Computed values

Q: What does DFT-r2SCAN give for a Ti–P defect pair (Ti_Hf–P_Si) in HfSiO4 (#141) (charge +1, atom: Ti with 8 O at 2.01 to 2.43 Å, part of the defect)?
A: The Bader charge of Ti (ground state) is 2.40 e.

Q: What does DFT-r2SCAN give for cleavage through a sheet of Ti on Rh sites in the (111) plane of Rh (#225) (4.0 Ti per nm² or 1 per 4 primitive cells of the plane, neutral cell, cut between atomic planes 2.19 Å apart, with Ti in the crystal before cleaving) (remark: r2SCAN probably overstates the clean faces' magnetism)?
A: The Bader charge of Ti is 1.54 e, the shortest Ti-Rh distance is 2.684 Å and the expansion normal to the sheet is 0.05 Å.

Q: What does DFT-r2SCAN give for diffusion of interstitial Ti in HfC (#225)?
A: The Bader charge of Ti (at the transition state) is 1.16 e, the magnetic moment of Ti (at the transition state) is 0.5 μB, the relaxation volume (at the transition state) is 22.8 Å³, the shortest Ti-C distance (at the transition state) is 1.93 Å and the shortest Ti-Hf distance (at the transition state) is 2.23 Å.

Task: estimate the DFT-r2SCAN result for an extra Ti atom in amorphous SiO2 (charge +2, mean over cells' lowest sites) (remark: a learned potential made the glass).
Answer: Bader charge of Ti 1.60 e and net spin moment 2 μB

Task: estimate the r2SCAN on r2SCAN+rVV10 geometries result for a surface Ti atom (bonded to 5 O, and to N of the adsorbate; 0.4 Å below the adsorbate-free surface's top heavy atom) beside the adsorbed product of the step SiH3* → SiH2* + H* (earlier: SiH3(NiPr2) dissociates at its bond to NiPr2) on pristine anatase TiO2(101) (coverage 0.86 per nm²) (remark: the product may have lower forms).
Answer: Bader charge of Ti (ground state) 2.23 e and Bader charge of Ti (with the core hole, counting its charge) 2.00 e

Q: What does DFT-r2SCAN give for an extra Ti atom in porous OSG (SiCOH) with CH3:Si = 2:3 (charge 0, mean over cells) (remark: the glass is a bond-switching model; charge or spin leaves the guest in some cells; a saddle is unconfirmed)?
A: The Bader charge of Ti (at the transition state of migration) is 1.53 e, the net spin moment (at the transition state of migration) is 1.3 μB, the distance from Ti to its nearest atom (at the transition state of migration) is 1.92 Å and the strain energy of the glass (at the transition state of migration) is 9.35 eV.

Task: estimate the r2SCAN on r2SCAN+rVV10 geometries result for a surface Ti atom (bonded to H and 8 Si, and to Si of the adsorbate; 0.1 Å below the adsorbate-free surface's top heavy atom) beside intact adsorbed SiH2(NHtBu)2 on clean C54-TiSi2(001) slab (coverage 0.64 per nm²) (remark: the thin slab distorts; the surface is metastable, as it has a lower form; at best metastable, as a reacted form is lower).
Answer: Bader charge of Ti (ground state) 1.27 e and Bader charge of Ti (with the core hole, counting its charge) 0.86 e

Task: estimate the DFT-r2SCAN result for a Ti atom (bonded to 1 O at 1.98 Å and 5 N at 2.03 to 2.18 Å; 2.9 Å from the defect's centre; in the electrode's outer plane) at N on O's site (0.7 Å outside the electrode's outer plane) in a stack of TiN(001)/m-ZrO2(010)/TiN(001) (+5.5 O/nm²) (remark: one small model of the interface; includes a wider rearrangement of the stack; atoms move off their sites).
Answer: Bader charge of Ti (ground state) 2.08 e